First-principles data

| Formula | Symmetry | System | Method | Remark | Result |
|---|---|---|---|---|---|
| monoclinic Mo-Ir compound MoIr₅ (110) | C2/m, No. 12 | t_film = 10.4 Å | MS-PBEl | doubtful: it includes the strain energy of another functional's geometry | surface energy 3.5 J/m² |
| tetragonal ZrTi₃O₈ (zirconium titanium oxide) | P4̄m2, No. 115 | neutral Ti vacancy defect (site 1 of 2), supercell size: 48 atoms | optPBE-vdW | - | net spin magnetic moment per cell 3.998 μB; highest spin magnetic moment among all atomic sites 0.640 μB |
| orthorhombic FNbO₄Zr | P222₁, No. 17 | N replacing O (next to 1 Nb), on 1 of 16 sublattice sites | r2SCAN+D3(BJ)-ATM | - | net spin magnetic moment per cell 1 μB; highest spin magnetic moment among all atomic sites 0.650 μB |
| rhombohedral MnZnTi₂O₆ (manganese zinc titanium oxide) | R3, No. 146 | neutral O vacancy defect (site 2 of 2), supercell size: 40 atoms | DFT-HSE06 | - | calculated largest energy gap near the Fermi level 1.903 eV; calculated highest occupied to lowest unoccupied eigenvalue gap 1.903 eV; net spin magnetic moment per cell 20 μB; highest spin magnetic moment among all atomic sites 4.328 μB |
| L12 AuCu₃ | Pm3̄m, No. 221 | Ru replacing Cu, on 1 of 24 sublattice sites | DFT-PBEsol | doubtful | substitutional energy 1.2 eV |
| CuPd5AuSn | Amm2 | - | DFT-PBEsol | - | D(E) averaged from about 0.4 eV below to about 0.4 eV above EF 0.524 states/eV per atom; mixing enthalpy with respect to P6̄m2 Cu₆AuSn and P6̄m2 Pd₆AuSn -44.65 meV atom⁻¹ |
| Rb2NaHgF6 | I4/m | (100) surface, 6.1 Å film | DFT-PBEsol | - | workfunction 7.0 eV |
| trigonal Be₂HgZnTe₄ (beryllium mercury zinc telluride) | P3m1, No. 156 | (112̄0) surface plane, t_film = 8.3 Å | HISS | - | calculated VBM–CBM gap 2.7 eV |
| trigonal GeInO₃ | P3̄1m, No. 162 | Al replacing Ge, on 1 of 6 sublattice sites | DFT (LDA) | doubtful: the moment doesn't fit the electron count, so bands are partly filled on this k-mesh | net spin magnetic moment per cell 0.853 μB; highest spin magnetic moment among all atomic sites 0.240 μB |
| GaGe2Sb | I-42d | - | DFT-PBEsol | - | D(E) averaged from about 0.4 eV below to about 0.4 eV above EF 0.085 states/eV per atom |
| Co4Ni3 | Immm | (110) surface, 4.0 Å film | DFT-PBEsol | - | average nearest-neighbour interatomic distance 2.363 Å; height difference between the highest and lowest nuclei in the film 1.954 Å; minimum atomic pair distance r_min 2.340 Å |
| tetragonal CdZnS₂ (cadmium zinc sulfide) | I4̄2d, No. 122 | - | Stillinger-Weber (force field) | - | compression modulus 72 GPa |
| hexagonal Nb-Ni compound NbNi₂ | P6₃/mmc, No. 194 | neutral Ni vacancy defect (site 2 of 2), supercell of 36 atoms, under nickel-rich conditions | MACE-MPA-0 (machine-learned potential) | - | E_form 1.8 eV |
| 3R-cuprous aluminate (112̄0) | - | t_film = 8.5 Å | DFT-PBEsol | - | calculated VBM–CBM gap 1.6 eV |
| orthorhombic TlCuHfS₃ (thallium copper hafnium sulfide) | Cmcm, No. 63 | Bi replacing Hf, on 1 of 6 sublattice sites | AM05 | doubtful: it includes the strain energy of another functional's geometry | substitutional energy 4.7 eV |
| monoclinic MgCd₂ZnO₄ (magnesium cadmium zinc oxide) | C2/m, No. 12 | - | DFT-r2SCAN | - | cell length a 10.64 Å; b 3.148 Å; length of lattice vector c 5.451 Å |
| LaIrCoO6 | P312 | neutral O vacancy, 27-atom cell | DFT-r2SCAN | - | degree of spin polarisation around EF -32.28 %; net spin magnetic moment per cell 6.946 μB; highest spin magnetic moment among all atomic sites 1.112 μB |
| USbTe | P4/nmm | neutral Sb vacancy, 24-atom cell | DFT-r2SCAN | doubtful | net spin magnetic moment per cell 21.92 μB |
| La₂AgSi (lanthanum silver silicide) | - | (010) film, ~9 Å thick, indexed on the ordered crystal's axes, outermost Ag replaced by Li | AM05 | - | D(E) averaged from about 0.2 eV below to about 0.2 eV above EF 0.921 states/eV per atom |
| orthorhombic Mg₅Rh₆Te (magnesium rhodium telluride) | Cmmm, No. 65 | (010) surface plane, t_film = 19.7 Å | DFT-PBEsol | - | surface energy 1.8 J/m² |
| L12 TiPd3 | Pm-3m | - | rVV10 | doubtful: the average over energy may be far from the value at the Fermi level itself, and can even change the other way | D(E) averaged from about 0.4 eV below to about 0.4 eV above EF 0.934 states/eV per atom |
| Mn2TiS4 | Cm | - | PET-OMat-S (machine-learned potential) | - | atomic volume 16 Å3/atom |
| BaGaSbF | P4/nmm | neutral N interstitial, 32-atom cell, from the pure elements | DFT-r2SCAN | - | E_form 0.8 eV |
| triclinic LaPt₅Sb (lanthanum platinum antimonide) | P1̄, No. 2 | neutral Sb antisite on the Pt site (site 1 of 5), supercell size: 42 atoms | DFT-r2SCAN | - | mean outward relaxation of the nearest neighbours around the defect 0.062 Å; largest displacement magnitude among host-lattice atoms 0.390 Å |